First-principles data

barium disilicide (space group I41/amd, tetragonal), spin-orbit: if heavy by DFT (r2SCAN) -> logarithmic mean energy of the phonons that couple in r2SCAN, with any correction for spin-orbit coupling 15.8 meV, London penetration depth without defects in r2SCAN, with any correction for spin-orbit coupling 84 nm, coherence length without defects in r2SCAN, with any correction for spin-orbit coupling 531 nm, product of λ and the phonons' mean square energy in r2SCAN, with any correction for spin-orbit coupling 227 meV²